DFT results

Crystal, Symmetry, Method, Formation energy from the elements [eV/atom]
ordered In₀.₄Ga₀.₆Sb, "R3m, rhombohedral", r2SCAN, -0.21